DFT results

Q: What does DFT (r2SCAN) give for CsBa2IO6 (R-3)?
A: The m*_DOS (electrons) is 0.61 m_0, the effective density of states in the conduction band at 300 K is 1.2e+19 per cm³, the ΔE to next CB is 1.62 eV, the effective hole mass is 2.6 m_0, the m_h* (DOS) is 5.1 m_0 and the valence-band effective DOS at 300 K is 2.9e+20 per cm³.

Q: What does r²SCAN+U give for monoclinic Li4CuNi3O8 (C2/m)?
A: The m*_DOS (electrons) is 5.9 m_0, the effective density of states in the conduction band at 300 K is 3.6e+20 per cm³, the separation between the lowest conduction band and the next one of the same spin is 0.12 eV, the energy of the opposite-spin conduction band minimum above the CBM is 0.03 eV, the effective hole mass is 1.7 m_0 and the m_h* (DOS) is 1.8 m_0.

Task: estimate the r²SCAN+rVV10 result for rhombohedral PtS2 (R-3m).
Answer: m*_DOS (electrons) 1.5 m_0, effective density of states in the conduction band at 300 K 4.7e+19 per cm³, ΔE to next CB 1.11 eV, effective hole mass 1.5 m_0, m_h* (DOS) 7.3 m_0 and valence-band effective DOS at 300 K 5e+20 per cm³

Task: estimate the DFT (r2SCAN) result for sederholmite (NiSe).
Answer: m*_DOS (electrons) 1.8 m_0, effective density of states in the conduction band at 300 K 6.2e+19 per cm³, separation between the lowest conduction band and the next one of the same spin 0.43 eV, effective hole mass 0.51 m_0, m_h* (DOS) 3.3 m_0 and valence-band effective DOS at 300 K 1.5e+20 per cm³

Q: What does r²SCAN+rVV10 give for monoclinic Ba2SiP2 (P2_1/c)?
A: The m*_DOS (electrons) is 0.77 m_0, the effective density of states in the conduction band at 300 K is 1.7e+19 per cm³, the ΔE to next CB is 0.30 eV, the effective hole mass is 0.77 m_0, the m_h* (DOS) is 0.72 m_0 and the valence-band effective DOS at 300 K is 1.5e+19 per cm³.

Q: What does DFT (r2SCAN) give for Y2WO3(SeO3)3 (P-1)?
A: The m*_DOS (electrons) is 8.8 m_0, the effective density of states in the conduction band at 300 K is 6.6e+20 per cm³, the ΔE to next CB is 0.03 eV, the effective hole mass is 5.7 m_0, the m_h* (DOS) is 5.8 m_0 and the valence-band effective DOS at 300 K is 3.5e+20 per cm³.

Task: estimate the r²SCAN+rVV10 result for Rb2AgHCl6 (P21/c).
Answer: m*_DOS (electrons) 2.2 m_0, effective density of states in the conduction band at 300 K 8.4e+19 per cm³, ΔE to next CB 0.04 eV, effective hole mass 4.3 m_0, m_h* (DOS) 10 m_0 and valence-band effective DOS at 300 K 8.4e+20 per cm³

Q: What does DFT (r2SCAN) give for SrAg2HfF8 (Pmmm)?
A: The m*_DOS (electrons) is 0.58 m_0, the effective density of states in the conduction band at 300 K is 1.1e+19 per cm³, the ΔE to next CB is 1.49 eV, the effective hole mass is 17 m_0, the m_h* (DOS) is 16 m_0 and the valence-band effective DOS at 300 K is 1.5e+21 per cm³.

Q: What does DFT (r2SCAN) give for rhombohedral HoOF (R-3m)?
A: The m*_DOS (electrons) is 5.2 m_0, the effective density of states in the conduction band at 300 K is 3e+20 per cm³, the ΔE to next CB is 1.65 eV, the effective hole mass is 2.8 m_0, the m_h* (DOS) is 8.5 m_0 and the valence-band effective DOS at 300 K is 6.3e+20 per cm³.

Q: What does r²SCAN+rVV10 give for NpI2F (R3m)?
A: The m*_DOS (electrons) is 3.6 m_0, the effective density of states in the conduction band at 300 K is 1.7e+20 per cm³, the separation between the lowest conduction band and the next one of the same spin is 0.24 eV, the effective hole mass is 22 m_0, the m_h* (DOS) is 15 m_0 and the valence-band effective DOS at 300 K is 1.4e+21 per cm³.

Task: estimate the r²SCAN+rVV10 result for triclinic C12H11N5O6S (P-1).
Answer: m*_DOS (electrons) 6.6 m_0, effective density of states in the conduction band at 300 K 4.2e+20 per cm³, ΔE to next CB 0.04 eV, effective hole mass 8.4 m_0, m_h* (DOS) 8.5 m_0 and valence-band effective DOS at 300 K 6.2e+20 per cm³

Task: estimate the r²SCAN+U result for rhombohedral CsFe(SeO3)(SeO4) (R32).
Answer: m*_DOS (electrons) 11 m_0, effective density of states in the conduction band at 300 K 9.1e+20 per cm³, separation between the lowest conduction band and the next one of the same spin 0.00 eV, effective hole mass 42 m_0, m_h* (DOS) 26 m_0 and valence-band effective DOS at 300 K 3.3e+21 per cm³

Task: estimate the DFT (r2SCAN) result for orthorhombic Cs4Mo5O15(P2O7) (C222_1).
Answer: m*_DOS (electrons) 7.5 m_0, effective density of states in the conduction band at 300 K 5.1e+20 per cm³, ΔE to next CB 0.00 eV, m_h* (DOS) 13 m_0, valence-band effective DOS at 300 K 1.1e+21 per cm³ and VB1–VB2 splitting 0.00 eV

Q: What does r²SCAN+rVV10 give for Cs4La3NpS8 (R-3m)?
A: The m*_DOS (electrons) is 0.46 m_0, the effective density of states in the conduction band at 300 K is 7.9e+18 per cm³, the separation between the lowest conduction band and the next one of the same spin is 0.03 eV, the energy of the opposite-spin conduction band minimum above the CBM is 0.11 eV, the effective hole mass is 4.0 m_0 and the m_h* (DOS) is 4.2 m_0.

Task: estimate the r²SCAN+rVV10 result for monoclinic C9H11AlN2 (C2/m).
Answer: m*_DOS (electrons) 7.7 m_0, effective density of states in the conduction band at 300 K 5.3e+20 per cm³, ΔE to next CB 0.10 eV, effective hole mass 2.0 m_0, m_h* (DOS) 2.0 m_0 and valence-band effective DOS at 300 K 7e+19 per cm³

Q: What does r²SCAN+rVV10 give for monoclinic Tl2US2Br4 (C2/m)?
A: The m*_DOS (electrons) is 29 m_0, the effective density of states in the conduction band at 300 K is 3.8e+21 per cm³, the ΔE to next CB is 0.11 eV, the effective hole mass is 3.5 m_0, the m_h* (DOS) is 4.8 m_0 and the valence-band effective DOS at 300 K is 2.7e+20 per cm³.

Task: estimate the r²SCAN+rVV10 result for C12H14I2N2O8 (P-1).
Answer: m*_DOS (electrons) 5.2 m_0, effective density of states in the conduction band at 300 K 3e+20 per cm³, ΔE to next CB 0.12 eV, effective hole mass 15 m_0, m_h* (DOS) 12 m_0 and valence-band effective DOS at 300 K 1e+21 per cm³

Q: What does r²SCAN+rVV10 give for rhombohedral GdInSe2 (R-3m)?
A: The m*_DOS (electrons) is 3.0 m_0, the effective density of states in the conduction band at 300 K is 1.3e+20 per cm³, the separation between the lowest conduction band and the next one of the same spin is 0.03 eV, the effective hole mass is 0.28 m_0, the m_h* (DOS) is 0.31 m_0 and the valence-band effective DOS at 300 K is 4.3e+18 per cm³.

Q: What does DFT (r2SCAN) give for monoclinic K2PuAs2O6 (C2/m)?
A: The m*_DOS (electrons) is 4.5 m_0, the effective density of states in the conduction band at 300 K is 2.4e+20 per cm³, the separation between the lowest conduction band and the next one of the same spin is 0.15 eV, the energy of the opposite-spin conduction band minimum above the CBM is 1.06 eV, the effective hole mass is 2.8 m_0 and the m_h* (DOS) is 7.2 m_0.

Q: What does r²SCAN+U give for monoclinic MnPdO4 (P2_1/c)?
A: The m*_DOS (electrons) is 0.99 m_0, the effective density of states in the conduction band at 300 K is 2.5e+19 per cm³, the separation between the lowest conduction band and the next one of the same spin is 0.10 eV, the effective hole mass is 5.5 m_0, the m_h* (DOS) is 9.8 m_0 and the valence-band effective DOS at 300 K is 7.7e+20 per cm³.

Q: What does r²SCAN+rVV10 give for triclinic C26H24N2NiO2S4 (P-1)?
A: The m*_DOS (electrons) is 16 m_0, the effective density of states in the conduction band at 300 K is 1.6e+21 per cm³, the ΔE to next CB is 0.15 eV, the effective hole mass is 6.4 m_0, the m_h* (DOS) is 5.2 m_0 and the valence-band effective DOS at 300 K is 3e+20 per cm³.

Q: What does DFT (r2SCAN) give for KCuThS3 (Cmcm)?
A: The m*_DOS (electrons) is 1.2 m_0, the effective density of states in the conduction band at 300 K is 3.1e+19 per cm³, the ΔE to next CB is 0.20 eV, the effective hole mass is 2.1 m_0, the m_h* (DOS) is 3.6 m_0 and the valence-band effective DOS at 300 K is 1.7e+20 per cm³.

Q: What does DFT (r2SCAN) give for monoclinic Ba2In2O5 (C2/c)?
A: The m*_DOS (electrons) is 0.27 m_0, the effective density of states in the conduction band at 300 K is 3.5e+18 per cm³, the ΔE to next CB is 1.62 eV, the effective hole mass is 0.98 m_0, the m_h* (DOS) is 1.1 m_0 and the valence-band effective DOS at 300 K is 2.9e+19 per cm³.

Task: estimate the r²SCAN+rVV10 result for (H5O2)(BF4) (P21/c).
Answer: m*_DOS (electrons) 0.60 m_0, effective density of states in the conduction band at 300 K 1.2e+19 per cm³, ΔE to next CB 1.43 eV, effective hole mass 16 m_0, m_h* (DOS) 11 m_0 and valence-band effective DOS at 300 K 8.9e+20 per cm³

Q: What does r²SCAN+rVV10 give for monoclinic PaOBr3 (C2/m)?
A: The m*_DOS (electrons) is 29 m_0, the effective density of states in the conduction band at 300 K is 4e+21 per cm³, the ΔE to next CB is 0.00 eV, the effective hole mass is 2.1 m_0, the m_h* (DOS) is 3.4 m_0 and the valence-band effective DOS at 300 K is 1.6e+20 per cm³.

Task: estimate the r²SCAN+rVV10 result for triclinic C2H7CeO8S (P-1).
Answer: m*_DOS (electrons) 23 m_0, effective density of states in the conduction band at 300 K 2.8e+21 per cm³, separation between the lowest conduction band and the next one of the same spin 0.00 eV, energy of the opposite-spin conduction band minimum above the CBM 0.78 eV, m_h* (DOS) 19 m_0 and valence-band effective DOS at 300 K 2.1e+21 per cm³

Q: What does r²SCAN+rVV10 give for orthorhombic Fr2P3 (Fmmm)?
A: The m*_DOS (electrons) is 0.62 m_0, the effective density of states in the conduction band at 300 K is 1.2e+19 per cm³, the ΔE to next CB is 0.52 eV, the effective hole mass is 0.94 m_0, the m_h* (DOS) is 1.2 m_0 and the valence-band effective DOS at 300 K is 3.2e+19 per cm³.

Task: estimate the r²SCAN+U result for cubic CsFeO2.
Answer: m*_DOS (electrons) 20 m_0, effective density of states in the conduction band at 300 K 2.2e+21 per cm³, separation between the lowest conduction band and the next one of the same spin 0.03 eV, effective hole mass 5.9 m_0, m_h* (DOS) 14 m_0 and valence-band effective DOS at 300 K 1.4e+21 per cm³

Task: estimate the r²SCAN+rVV10 result for C3H10N2O5 (Pna21).
Answer: m*_DOS (electrons) 4.6 m_0, effective density of states in the conduction band at 300 K 2.5e+20 per cm³, ΔE to next CB 0.00 eV, effective hole mass 18 m_0, m_h* (DOS) 17 m_0 and valence-band effective DOS at 300 K 1.8e+21 per cm³

Q: What does r²SCAN+U give for trigonal GdAg2FeO4 (P-3m1)?
A: The m*_DOS (electrons) is 6.8 m_0, the effective density of states in the conduction band at 300 K is 4.4e+20 per cm³, the separation between the lowest conduction band and the next one of the same spin is 0.06 eV, the effective hole mass is 2.4 m_0, the m_h* (DOS) is 2.9 m_0 and the valence-band effective DOS at 300 K is 1.3e+20 per cm³.

Q: What does DFT (r2SCAN) give for trigonal Cs3LuSb2O6 (P-3m1)?
A: The m*_DOS (electrons) is 2.3 m_0, the effective density of states in the conduction band at 300 K is 9e+19 per cm³, the ΔE to next CB is 0.00 eV, the effective hole mass is 1.2 m_0, the m_h* (DOS) is 1.1 m_0 and the valence-band effective DOS at 300 K is 2.9e+19 per cm³.

Task: estimate the r²SCAN+rVV10 result for orthorhombic CsLi2Sb (Pmmn).
Answer: m*_DOS (electrons) 0.30 m_0, effective density of states in the conduction band at 300 K 4.2e+18 per cm³, ΔE to next CB 0.36 eV, effective hole mass 0.48 m_0, m_h* (DOS) 1.2 m_0 and valence-band effective DOS at 300 K 3.2e+19 per cm³